## Cd2SnSiP4 in #82
HSE06 results
theoretical minimum direct energy gap: 1.96 eV

## Zn2ScSbO6 in #146
HSE06 results
theoretical minimum direct energy gap: 4.50 eV
theoretical fundamental gap including spin–orbit effects: 4.49 eV

## Ag2ZnSnTe3S in #8
HSEsol results
theoretical minimum direct energy gap: 0.46 eV
theoretical fundamental gap including spin–orbit effects: 0.35 eV
mass per unit volume: 5.90 g/cm³
E_hull (compound itself excluded from the hull): 70 meV/atom

## Ba3Ga3N5 in #15
HSE06 results
theoretical minimum direct energy gap: 2.59 eV